Simulation summary

* In2Si2O7(010) surface (P21/c, No. 14): r2SCAN meta-GGA semilocal ionisation energy 7.92 eV, semilocal electron affinity 4.33 eV